[PBEsol] (101) surface of α-cristobalite SiO₂ with 4.9 Q³ silanols/nm², band of the antisymmetric Si-O stretch of O bonded to two Si (one mode per cell) at the reacting site after the step O-H* + Si(nPr)(OMe)3 → O-Si(nPr)(OMe)2* + MeOH, 1.6 nm² cell (remark: such values missed their lab check in r2SCAN+rVV10; the product may have lower forms): harmonic vibrational frequency = 1120 1/cm
[r2SCAN] diamond cubic elemental silicon (Fd-3m), defect pair of hydrogen in an interstitial position and a sulfur substitutional, charge +1, C3v symmetry, local vibrational mode: the highest of 2, mainly a stretch of Si-H: harmonic frequency = 1977 1/cm, ω_harm (64-site cell, 1 k-point) = 1966 1/cm, ω_harm (defect H → D) = 1420 1/cm, harmonic frequency with one ²⁸Si atom 1.51 Å from the defect's H replaced by ³⁰Si = 1976 1/cm
[rev-vdW-DF2] β-Si₃N₄(0001) with 6.0 NH₂/nm² and 6.0 NH/nm², band of the bend of NH bonded to Hf and Si (mixed with the symmetric N-C stretch of CH3 bonded to N; one mode per cell) at the reacting site after the step N-H* + Hf(NMe2)4 → N-Hf(NMe2)3* + HNMe2, 1.5 nm² cell (remark: such values missed their lab check in r2SCAN+rVV10; the product may have lower forms): harmonic vibrational frequency = 952 1/cm
[RPBE at r2SCAN's lattice] m-hafnium(IV) oxide, defect pair of interstitial oxygen and a tin atom occupying a hafnium lattice site, charge +2, C1 symmetry, local vibrational mode: the only one (remark: its lab check passed, but had no case like this; may lie within the host's longitudinal optical band): harmonic frequency = 791 1/cm
[PBEsol] surface-hydroxylated α-Al₂O₃(0001) with bridge-bonded OH at an areal density of 15.3 nm⁻², band of the O-H stretch of weakly hydrogen-bonded OH bonded to two Al (3 modes per cell) at the reacting site before the step O-H* + O-HfCl3* → (O)2HfCl2* + HCl (earlier: HfCl4 binds at O-H and loses Cl as HCl), 1.4 nm² cell (remark: such values missed their lab check in r2SCAN+rVV10): intensity-weighted average harmonic wavenumber = 3541 1/cm